Simulation summary

- germanium in copper at 550 K: r2SCAN meta-GGA free energy of segregation to grain boundaries -0.393 eV, segregation energy at the deepest site -0.565 eV, volume added per dissolved atom 3.68 Å³
- barium in silver at 750 K: r2SCAN meta-GGA free energy of segregation to grain boundaries -1.27 eV, segregation energy at the deepest site -1.60 eV, volume added per dissolved atom 26.1 Å³
- arsenic in copper at 750 K: r2SCAN meta-GGA free energy of segregation to grain boundaries -0.595 eV, segregation energy at the deepest site -0.862 eV, volume added per dissolved atom 5.12 Å³
- thallium in copper at 600 K: r2SCAN meta-GGA free energy of segregation to grain boundaries -0.718 eV, segregation energy at the deepest site -1.13 eV, volume added per dissolved atom 12.2 Å³
- osmium in copper at 600 K: r2SCAN meta-GGA free energy of segregation to grain boundaries -0.164 eV, segregation energy at the deepest site -0.255 eV, volume added per dissolved atom 3.76 Å³